We ran HSE06 on a Br substitutional on O in rhombohedral BaTiO₃ (remark: this method missed its lab check on levels) and found that its ZPL for capture of a valence-band hole (initial charge state 0) is 3.96 eV, its relaxation energy E_rel (hole capture, initial charge 0) is 1.11 eV, its mean energy of the phonons coupled to hole capture by a centre of charge 0 is 73 meV, its lower limit on the Huang–Rhys factor for hole capture by a center of charge 0 is 15.2, its classical energy barrier for hole capture by multiphonon emission at charge 0 is 1.85 eV and its emission peak energy for radiative hole capture in charge state 0 is 2.86 eV.

When N at an interstitial site in GaAl₃P₄ (P4̄3m, cubic) (ordered alloy) is calculated with r2SCAN with HSE06 band edges (remark: a lower state may be missing), the ZPL for capture of a valence-band hole (initial charge state -1) is 1.54 eV, the relaxation energy E_rel (hole capture, initial charge -1) is 0.52 eV, the mean energy of the phonons coupled to hole capture by a centre of charge -1 is 53 meV, the lower limit on the Huang–Rhys factor for hole capture by a center of charge -1 is 9.8, the classical energy barrier for hole capture by multiphonon emission at charge -1 is 0.50 eV and the emission FWHM at 300 K for hole capture in charge state -1 is 0.44 eV.

We ran r2SCAN with HSE06 band edges on a Ru substitutional on Ga in Ga₃AlP₄ (P4̄3m, cubic) (ordered alloy) and found that its ZPL position for electron capture by a center of charge +1 is 1.35 eV, its E_rel (e⁻ capture at q = +1) is 0.21 eV, its average phonon energy for electron capture in charge state +1 is 31 meV, its lower limit of the Huang-Rhys parameter for electron capture at q = +1 is 6.7, its classical nonradiative multiphonon (NMP) barrier for electron capture in charge state +1 is 1.58 eV and its PL FWHM (300 K, electron capture, initial charge +1) is 0.26 eV.

We ran DD-RSH-CAM on an Er substitutional on Ti in tetragonal PbTiO₃ (remark: this method missed its lab check on levels) and found that its ZPL position for electron capture by a center of charge 0 is 3.38 eV, its E_rel (e⁻ capture at q = 0) is 0.88 eV, its average phonon energy for electron capture in charge state 0 is 48 meV, its lower limit of the Huang-Rhys parameter for electron capture at q = 0 is 18.1, its classical nonradiative multiphonon (NMP) barrier for electron capture in charge state 0 is 1.79 eV and its peak emission energy E_em for electron capture at charge 0 (if radiative) is 2.50 eV.

When Cd on Ge's site in rutile GeO2 (P42/mnm) is calculated with DD-RSH-CAM, the ZPL position for electron capture by a center of charge -1 is 3.14 eV, the E_rel (e⁻ capture at q = -1) is 0.80 eV, the average phonon energy for electron capture in charge state -1 is 81 meV, the lower limit of the Huang-Rhys parameter for electron capture at q = -1 is 9.9, the classical nonradiative multiphonon (NMP) barrier for electron capture in charge state -1 is 1.71 eV and the peak emission energy E_em for electron capture at charge -1 (if radiative) is 2.34 eV.

We ran HSE06 on a Pd substitutional on Cd in Mg₃CdTe₄ (P4̄3m, cubic) (ordered alloy) and found that its ZPL position for electron capture by a center of charge 0 is 1.52 eV, its E_rel (e⁻ capture at q = 0) is 0.23 eV, its average phonon energy for electron capture in charge state 0 is 26 meV, its lower limit of the Huang-Rhys parameter for electron capture at q = 0 is 8.8, its classical nonradiative multiphonon (NMP) barrier for electron capture in charge state 0 is 1.76 eV and its peak emission energy E_em for electron capture at charge 0 (if radiative) is 1.28 eV.

We ran DD-RSH-CAM on Si at an interstitial site in MgZnSe₂ (P4̄m2, tetragonal) (ordered alloy) (remark: a lower state may be missing; a charge may not be stable; this method missed its lab check on levels) and found that its ZPL for capture of a valence-band hole (initial charge state +1) is 2.09 eV, its relaxation energy E_rel (hole capture, initial charge +1) is 1.29 eV, its mean energy of the phonons coupled to hole capture by a centre of charge +1 is 18 meV, its lower limit on the Huang–Rhys factor for hole capture by a center of charge +1 is 69.9, its classical energy barrier for hole capture by multiphonon emission at charge +1 is 0.12 eV and its emission peak energy for radiative hole capture in charge state +1 is 0.80 eV.

We ran DD-RSH-CAM on Ba on Nb's site in B-Nb2O5 (C2/c) and found that its ZPL for capture of a valence-band hole (initial charge state -1) is 2.43 eV, its relaxation energy E_rel (hole capture, initial charge -1) is 1.48 eV, its mean energy of the phonons coupled to hole capture by a centre of charge -1 is 80 meV, its lower limit on the Huang–Rhys factor for hole capture by a center of charge -1 is 18.5, its classical energy barrier for hole capture by multiphonon emission at charge -1 is 0.15 eV and its emission peak energy for radiative hole capture in charge state -1 is 0.95 eV.

We ran DD-RSH-CAM on W at an interstitial site in GaAlSb₂ (P4̄m2, tetragonal) (ordered alloy) (remark: a lower state may be missing; this method missed its lab check on levels) and found that its ZPL position for electron capture by a center of charge +1 is 0.64 eV, its E_rel (e⁻ capture at q = +1) is 0.08 eV, its peak emission energy E_em for electron capture at charge +1 (if radiative) is 0.56 eV and its PL FWHM (300 K, electron capture, initial charge +1) is 0.15 eV.

When an I substitutional on Se in 2H-MoSe₂ is calculated with DD-RSH-CAM (remark: not converged with the cell's size; this method missed its lab check on levels), the ZPL for capture of a valence-band hole (initial charge state 0) is 0.90 eV, the relaxation energy E_rel (hole capture, initial charge 0) is 0.12 eV, the mean energy of the phonons coupled to hole capture by a centre of charge 0 is 27 meV, the lower limit on the Huang–Rhys factor for hole capture by a center of charge 0 is 4.4, the classical energy barrier for hole capture by multiphonon emission at charge 0 is 1.28 eV and the emission peak energy for radiative hole capture in charge state 0 is 0.78 eV.

We ran r2SCAN with HSE06 band edges + a polaron self-interaction correction on a B substitutional on Si in ZrSiO₄ (I4₁/amd, tetragonal) (remark: a charge may not be stable; this method missed its lab check on levels) and found that its ZPL position for electron capture by a center of charge 0 is 5.00 eV, its E_rel (e⁻ capture at q = 0) is 1.23 eV, its average phonon energy for electron capture in charge state 0 is 75 meV, its lower limit of the Huang-Rhys parameter for electron capture at q = 0 is 16.4, its classical nonradiative multiphonon (NMP) barrier for electron capture in charge state 0 is 2.90 eV and its PL FWHM (300 K, electron capture, initial charge 0) is 0.75 eV.

We ran DD-RSH-CAM on a vanadium substitutional on Bi in rhombohedral Bi₂Se₃ (R3̄m, rhombohedral) (remark: this method missed its lab check on levels) and found that its ZPL position for electron capture by a center of charge 0 is 0.46 eV, its E_rel (e⁻ capture at q = 0) is 0.32 eV, its average phonon energy for electron capture in charge state 0 is 18 meV, its lower limit of the Huang-Rhys parameter for electron capture at q = 0 is 18.1 and its classical nonradiative multiphonon (NMP) barrier for electron capture in charge state 0 is 0.02 eV.